DFT results

clean W(110), reaction [C2H5O]* + MoCl5 → Cl* + [C2H5O]MoCl4 at a full inhibitor layer of ethanol (bound by EtOH → C2H5O* + ½ H2; 6.7 per nm²), at a gas pressure of 10 Pa, in a 1.48 nm² simulation cell by transition-state theory on r2SCAN+rVV10 (remark: not checked against measurements; a lower path may exist; each molecule is taken to wait as the bound ion; from a constrained structure, not a true saddle; the adsorbed precursor is ionized, so this holds only at about one per cell; with estimated vibrations) => Arrhenius activation energy of the reaction from the adsorbed state at 400 °C 1.24 eV, lg(A/s⁻¹) for the forward reaction of the adsorbed reactant, T = 400 °C 11.4, base-10 logarithm of the unimolecular rate constant from the adsorbed state in s⁻¹ at 400 °C 2.1
NH3-promoted Si–N hydrolysis of the silicon nitride model cluster Si(OH)3-N(SiH3)2 in water, 3 extra explicit H2O, [etchant] = 1 M, associative alternative to the lowest pathway found by ωB97M-V/C-PCM//B3LYP-D4 (remark: this method missed its lab check; ωB97M-V's Si-N barriers are far below those from measured etch rates) => maximum Gibbs energy rise from the reactants or any minimum to a later transition state at 25 °C 89.4 kJ/mol
AlH(CH3)Cl(ads) → AlHCl(ads) + CH3(ads) on γ-TiAl(110) with Al termination by optB88-vdW//rev-vdW-DF2 (remark: the same calculation in rev-vdW-DF2 missed its lab check) => transition-state energy relative to the adsorbed reactant 0.49 eV, apparent activation energy relative to the gas-phase reactant -1.27 eV
tetragonal (P42/nmc) ZrO2 with La on 12.5% of the cation sites and compensating vacancies on 3.12% of the O sites, with the dopants filling adjacent cation planes in turn, normal to the polar phase's a axis, no external stress, supercell composition Zr28La4O62 by r2SCAN+rVV10 (remark: not checked against measurements; the tetragonal cell is distorted, and is tetragonal only on average) => smallest pseudocubic lattice constant 5.158 angstrom, intermediate pseudocubic lattice constant 5.203 angstrom, pseudocubic long-axis length 5.207 angstrom
intermediate in the aqueous cleavage of the Si-O bond of Si(OH)3-OC2H5 (a cluster model of deposited SiO2) by acid hydrolysis with H3O⁺, 3 further explicit waters, etchant at 1 mol/L, associative path; at this point: adduct by B3LYP-D4/C-PCM => Si-O bond distance (bond to the leaving group) 1.831 angstrom
cubic SiGe in F-43m, cubic, PKA on the Ge sublattice, one simulation of a primary knock-on atom with 4 bonds to silicon, 0 K cell of 144 atoms, launched with 11.9 eV roughly 3° off [-1-1-1] and 3° from head-on toward a bonded neighbor, launch line passing 0.1 Å from the silicon atom 2.4 Å ahead by r2SCAN molecular dynamics => potential energy relative to the perfect crystal at 58.99 fs 8.14 eV, potential energy relative to the perfect crystal at 89.66 fs 9.61 eV, potential energy relative to the perfect crystal at 134.06 fs 9.71 eV, potential energy relative to the perfect crystal at 198.65 fs 9.27 eV, potential energy relative to the perfect crystal at 298.02 fs 9.68 eV, potential energy relative to the perfect crystal at 447.07 fs 9.06 eV
amorphous In-Ga-Zn oxide (In:Ga:Zn = 2:2:1), O atom (of a hydroxyl; neighbours Ga at 1.91 Å (which has 5 O), Zn at 2.08 Å (5 O); H at 0.971 Å; 0.97 Å from the defect) at interstitial H (charge +1; as a hydroxyl; nearest metals Ga at 2.4 Å, Zn at 2.5 Å, Ga at 2.5 Å, Ga at 2.8 Å and In at 2.9 Å) by HSE06 ΔSCF on r2SCAN geometries (remark: a learned potential made the glass; includes a lasting rearrangement of the glass; without the cell's charged background, about 0.2 eV higher per unit of positive charge) => core-electron binding energy shift ΔCEBE of O 1s from the O mean in the defect-free film 0.94 eV
gaseous TaEtCl2, name: dichloro(ethyl)tantalum by ωB97M-V without VV10//ωB97X-D3(BJ) (remark: not checked against measurements; a ground state's spin is unsure) => isotropic static electronic polarizability 14.9 Å3
diamond cubic Si in Fd-3m, Bi on Si's site next to a vacancy of Si, net spin 1 μB at charge 0 and 2 μB at charge -1 by HISS (remark: the spin is unsure; may be a broken-symmetry spin state; such values missed their lab check) => lattice relaxation energy in charge state 0, starting from the relaxed structure of charge state -1 0.14 eV, Huang–Rhys factor on the q = 0 potential energy surface, starting from the q = -1 structure 7.7, effective phonon energy at charge 0, 0/-1 configuration coordinate 18 meV, lattice relaxation energy in charge state -1, starting from the relaxed structure of charge state 0 0.12 eV, Huang–Rhys factor on the q = -1 potential energy surface, starting from the q = 0 structure 7.0, effective phonon energy at charge -1, 0/-1 configuration coordinate 17 meV
the aqueous cleavage of the Si-O bond of Si(OSiH3)3-OSiH3 (a cluster model of SiO2) by acid hydrolysis with H3O⁺, 3 further explicit waters, etchant at 1 mol/L, associative path by PBE0-D3(BJ)/SMD//B3LYP-D4 (remark: this method missed its lab check; the change with temperature is unreliable; the vibrations don't confirm a saddle; probably too high, as the hydronium must stay beside the bond) => log10 of the reaction rate per bond in 1/s from the Eyring equation at 80 °C with 1 M etchant -3.9, log10 of the reaction rate per bond in 1/s from the Eyring equation at 160 °C with 1 M etchant -2.9
α-cristobalite SiO2(101) surface with 4.9 single silanol groups per nm², surface O atom (bonded to H and Si, and to Hf of the adsorbate; level with the adsorbate-free surface's top heavy atom) beside the adsorbed product of the step O-HfCl2(OH)* + H2O → O-HfCl(OH)2* + HCl (earlier: HfCl4 binds at O-H and loses Cl as HCl, then H2O replaces the grafted group's Cl with OH, releasing HCl), surface coverage 0.61 nm⁻² by r2SCAN+rVV10 (remark: the product may have lower forms) => O–H bond length 0.97 angstrom, O–Si bond length 1.67 angstrom, d(O–Hf_ads) 2.36 angstrom
isolated neutral Ge–Se atom pair, lowest electronic state found, head-on collision, vs. center-of-mass energy by scalar-relativistic PBE0 (remark: not checked against measurements) => classical turning point at 1000 eV 0.595 angstrom, classical turning point at 3000 eV 0.4141 angstrom
hexagonal Sc7P3 in P63mc, hexagonal by optB88-vdW//rev-vdW-DF2 (remark: not checked against measurements) => ΔG_f(200 °C) in the harmonic approximation, relative to solid Sc and black P -1.005 eV per atom, ΔG_f(300 °C) in the harmonic approximation, relative to solid Sc and black P -1.003 eV per atom, ΔG_f(400 °C) in the harmonic approximation, relative to solid Sc and black P -1.001 eV per atom
In-Zn-O in the amorphous phase (In:Zn at. ratio 1:3), O atom (bonded to 2 In and 2 Zn at 2.07 to 2.24 Å), quenched sample no. 2, free of defects by LAK on r2SCAN geometries (remark: such values missed their lab check; a learned potential made the glass) => ¹⁷O quadrupolar coupling constant C_Q -1.70 MHz
CH2CH(CH)O adsorbed on Ir(211) by rev-vdW-DF2 => net atoms-in-molecules (AIM) charge of the adsorbate -0.71 e, ΔΦ upon adsorption (1 adsorbate per 1.09 nm²) -0.44 eV, top harmonic vibrational frequency of the adsorbed species 2993 cm-1
m-ZrO2(100) surface (P21/c phase), with water at a chemical potential of -1.0 eV from a free molecule's energy at 0 K, lowest termination found by r2SCAN+rVV10 (remark: not checked against measurements) => water coverage 7.2 H2O per nm²
beta-ZrF4 (100), reaction Zr(NH2)4* → Zr vacancy + Zr(NH2)4(g) at a top Zr atom (originally bonded to 6 F), surface area of 1.54 nm² per cell by RPBE//r2SCAN+rVV10 (remark: not checked against measurements; a state may be metastable) => desorption energy (E_des) of the etch product 1.25 eV
amorphous In-Ga-Zn-O (In:Ga:Zn = 10:1:1), O atom (bonded to 4 In; 3.55 Å from the defect) at interstitial H (charge +1; as a hydroxyl; nearest metals Zn at 2.4 Å, In at 2.6 Å, Ga at 2.6 Å, In at 2.7 Å and In at 2.8 Å) by DFT (r2SCAN) (remark: such values missed their lab check; a learned potential made the glass) => ¹⁷O quadrupolar coupling constant C_Q -2.85 MHz, quadrupolar asymmetry parameter η_Q 0.51
an extra N atom in amorphous TiSi, in one cell, at the most stable site, with nearby atoms Si 1.85, Ti 2.08, Ti 2.09, Ti 2.10, Ti 2.14, Ti 2.16 Å away by DFT (r2SCAN) (remark: a learned potential made the glass) => lowest of the three N vibrational frequencies with host atoms fixed 489 cm-1, rigid-host ν_vib(N) for the middle of the three modes 509 cm-1, vibration frequency of the stiffest of the three nitrogen modes in a static host 557 cm-1
YAG (Y3Al5O12) in Ia-3d, Ta on Al's site, on the 16a site with 6 O neighbours at a mean 1.92 Å, with the pure elements as reservoirs by hybrid DFT (HSE06) (remark: a hybrid suits this metal reservoir poorly; not checked against measurements) => defect formation enthalpy with the Fermi energy at midgap 0.31 eV, equilibrium charge state for a mid-gap Fermi level 2 e, formation energy in the +2 charge state with the Fermi level at the valence band maximum -5.98 eV, formation energy in the +1 charge state with the Fermi level at the valence band maximum -1.35 eV, formation energy in the 0 charge state with the Fermi level at the valence band maximum 4.19 eV, formation energy in the -1 charge state with the Fermi level at the valence band maximum 10.02 eV
isolated neutral Y–Pt atom pair, lowest electronic state found, head-on collision, vs. center-of-mass energy by scalar-relativistic CCSD(T) (remark: not checked against measurements) => classical turning point at 300 eV 0.954 angstrom
a regular Si-O bond near the interface of amorphous SiO2 on amorphous InGaZnO4 (model 2), 2.1 Å into the amorphous SiO2 from interface 1, total charge 0, reaction: Si-O + H2 → Si-H + H-O by HISS (remark: one path at one site in one model; may include a change elsewhere in the stack; the reactants have a lower arrangement; not checked against measurements) => energy barrier from the initial state to the transition state 2.59 eV, energy difference between final and initial states, E_f − E_i 1.69 eV
the reaction RuOF4(g) + 1/3 (CH3)3CNH2(g) → Ru(s) + 2/3 CF2O(g) + 1/3 HCN(g) + 1/3 CO(g) + 1/3 H2(g) + 8/3 HF(g) by optB88-vdW//rev-vdW-DF2 (remark: this method missed its lab check, putting depositions too far uphill) => ΔE_elec of reaction -1.54 eV, ΔG at 200 °C with each gas at 1 bar -3.74 eV, ΔG at 300 °C with each gas at 1 bar -4.15 eV, ΔG at 400 °C with each gas at 1 bar -4.57 eV
bare AlN (10-10) substrate, C atom (in C5H7O2; bonded to 2 C and O) of reacted acetylacetone (enol) (split into C5H7O2 (on Al and N) and H (on N)), surface coverage 1.08 nm⁻² by PBEsol ΔSCF on r2SCAN+rVV10 geometries (remark: not checked against measurements; other products may be lower) => C 1s core-level shift relative to C bonded to O and 2 C in gas-phase Hacac (heavy-atom neighbors at 1.31, 1.38 and 1.49 Å) -2.48 eV
gaseous Mo(NtBu)2Br2, name: dibromobis(tert-butylimido)molybdenum by PBE0-D3(BJ)//ωB97X-D3(BJ) (remark: not checked against measurements) => VIE 8.52 eV, adiabatic ionization energy 7.90 eV, vertical EA 1.10 eV, adiabatic electron affinity (EA_a) 1.72 eV, first VDE of the corresponding monoanion 2.19 eV
splitting of the Ge-H bond of the SiGe model compound GeH(SiH3)(OH)-H by the F⁻ anion in water, explicit solvation by 3 further H2O, 1 mol dm⁻³ etchant, by an associative mechanism by ωB97M-V/SMD//B3LYP-D4 (remark: this method missed its lab check; rough, as its top isn't a saddle; ωB97M-V's barriers for Ge and SiGe are far above those from measured etch rates) => gas-phase ΔE_el part of the activation Gibbs energy at 25 °C 36.7 kJ/mol, continuum solvation term of the activation Gibbs energy ΔG‡ at 25 °C 55.2 kJ/mol, zero-point energy contribution to the Gibbs free energy of activation at 25 °C -0.4 kJ/mol, thermal correction to ΔH‡ at 25 °C (ZPE not included) -4.1 kJ/mol, ΔG‡ − ΔH‡ at 25 °C (entropic term, −TΔS‡) 61.3 kJ/mol
an isolated pair of neutral Cu and Hg atoms, lowest electronic state found, classical scattering by the repulsive part of the potential, by centre-of-mass energy by scalar-relativistic MP2 (remark: not checked against measurements) => cross section for momentum transfer at an energy of 100 eV 4.69 Å², cross section for momentum transfer at an energy of 300 eV 3.00 Å²
C14 Laves phase Na2Ba in P63/mmc, hexagonal, r2SCAN-optimized geometry by PBEsol + Boltzmann transport with a constant mean free path (remark: the same calculation in r2SCAN missed its lab check; a lower, magnetic state may exist) => apparent carrier concentration from the magnitude of the mean Hall coefficient at 295 K 0.466 ×10²² cm⁻³, μ_Hall/ℓ (T = 295 K, MFP ℓ in nm) 3.33 cm²/(V s)
amorphous In-Ga-Zn-O (In:Ga:Zn = 2:1:3), O atom (bonded to 3 In and 1 Ga; 3.94 Å from the defect) at an O vacancy holding one H (charge -1; as H on metal; the missing O was bonded to 2 In and 1 Zn; nearest metals Zn at 1.8 Å, In at 2.1 Å, In at 2.3 Å, In at 3.3 Å and In at 3.4 Å) by HSE06 on r2SCAN geometries (remark: such values missed their lab check; a learned potential made the glass; metals trap two of the electrons, and in HSE06 such forms are almost never as stable as charge +1; includes a lasting rearrangement of the glass) => ¹⁷O quadrupolar coupling constant C_Q 2.91 MHz
monoclinic IGZO (InGaZnO4) in P2/m, monoclinic, rhodium substitutional on gallium, cation-ordered cell, minimum-energy defect configuration for every charge state by hybrid DFT (HSE06) (remark: the supercell may bias an open shell's anisotropy; not checked against measurements) => ε(+1/0) − E_VBM at ΔV/V = -1.5% (hydrostatic) 1.485 eV, ε(+1/0) − E_VBM at ΔV/V = +1.5% (hydrostatic) 1.509 eV, thermodynamic transition level ε(+1/0) relative to the valence band maximum under -2% biaxial strain in the (001) plane 1.686 eV, thermodynamic transition level ε(+1/0) relative to the valence band maximum under +2% biaxial strain in the (001) plane 1.367 eV, (+1/0) charge transition level above the VBM at -1% strain under uniaxial stress along [100] 1.543 eV, (+1/0) charge transition level above the VBM at +1% strain under uniaxial stress along [100] 1.452 eV
acetylacetone (enol) adsorbed on chlorinated rutile TiO2(110), with 2.6 terminal Cl and 2.6 bridging Cl per nm², molecularly adsorbed at 0.87 per nm² by RPBE-D3//r2SCAN+rVV10 (remark: not checked against measurements; depends on the slab's thickness) => binding energy to the surface (negative if bound) -1.04 eV
reaction AlH2(Me-amd)* → AlH(Me-amd)* + H* on Al-terminated θ-CuAl2(001), Me-amd: N,N'-dimethylacetamidinate by harmonic transition-state theory on r2SCAN+rVV10//rev-vdW-DF2 (remark: the same calculation in rev-vdW-DF2 missed its lab check on barriers) => log10 of the rate constant of the forward reaction in s⁻¹ at 200 °C 6.4, log10 of the rate constant of the forward reaction in s⁻¹ at 300 °C 7.7, log10 of the rate constant of the forward reaction in s⁻¹ at 400 °C 8.6, log10 of the reverse rate constant in s⁻¹ at 300 °C, per site at unit coverages 13.1, common logarithm of the reaction probability per molecule striking the surface from the gas at 300 °C 0.0